When In2S2Se (I41md) is calculated with r2SCAN meta-GGA, the average volume per atom is 31 A^3/atom.
When hexagonal TaSi2C3 (P63mc) is calculated with DFT (PBEsol), the ΔEf is 0.0 eV atom⁻¹.
When rhombohedral ZnSiAs2 (R3m) is calculated with SCAN, the N(E) within ~0.2 eV of EF is 0.111 states/eV per atom.
When rhombohedral ZrSe2 (R-3m) (+1.5% equibiaxial strain in (0001)) is calculated with BEEF-vdW, the E(ε) − E(0) is 4.242 meV atom⁻¹ and the average in-plane stress (tensile positive) is 1.582 GPa.
In experiments on unstrained Ga2O3 (β, C2/m), the thermal conductivity is 0.2 W/(cm K) and the thermal conductivity is 21 W/(m K). We ran r2SCAN meta-GGA on corundum-type Ga2O3 (+1% equibiaxial strain in (10-10)) and found that its lowest ω_opt(Γ) (< 0 if imaginary) is 152.3 cm⁻¹, its isotropic average of the lattice thermal conductivity tensor at 300 K is 13.35 W m-1 K-1, its lattice thermal conductivity perpendicular to the c axis at 300 K is 12.44 W m-1 K-1, its lattice thermal conductivity κL along c at 300 K is 15.18 W m-1 K-1 and its average κL at 300 K (isotopically pure) is 13.45 W m-1 K-1.
We ran WC on triclinic Mg4Cd2TeSe5 (P1) and found that its calculated band gap is 1.8 eV.
When MoSi2-type Ti2Pd (-4.5% equibiaxial strain in (100)) is calculated with DFT (PBEsol), the calculated band gap is 0.0 eV.
When monoclinic Ca2ZnO2I2 (C2/m) is calculated with PET-MAD-S 1.6 (machine-learned potential), the average volume per atom is 23 A^3/atom.
When rhombohedral ordered In0.25Ga0.75As0.25Sb0.75 (R3m) (-4.5% equibiaxial strain in (0001)) is calculated with PET-OMat-S (machine-learned potential), the lowest ω_opt(Γ) (< 0 if imaginary) is 11.49 cm⁻¹.
We ran DFT (PBEsol) on trigonal LiLaSTe (P3m1) and found that its ΔEf is -1.6 eV atom⁻¹.
When ZrSn3Se8 (P2/m) (on the lattice of VSn3Se8) is calculated with rVV10 (remark: without LO-TO splitting), the highest-frequency Γ mode without LO–TO splitting is 234 cm⁻¹.
We ran DFT (PBEsol) on trigonal Li5Ga4 (P-3m1) and found that its bulk resistivity at room temperature is 12 μΩ cm.
We ran HSE06 hybrid DFT on BaGeP2S8 (C2/m) (remark: without LO-TO splitting) and found that its highest-frequency Γ mode without LO–TO splitting is 621 cm⁻¹.
We ran SevenNet-l3i5 (machine-learned potential) on BiSb3 (R-3m) and found that its lowest ω_opt(Γ) (< 0 if imaginary) is 35.31 cm⁻¹.
When rhombohedral LaInSe2 (R-3m) is calculated with DFT (PBEsol) (remark: without LO-TO splitting), the highest-frequency Γ mode without LO–TO splitting is 156 cm⁻¹.
We ran MACE-MPA-0 (machine-learned potential) on monoclinic MgPb2SnSe4 (P2/m) and found that its θD from elastic constants is 193.8 K.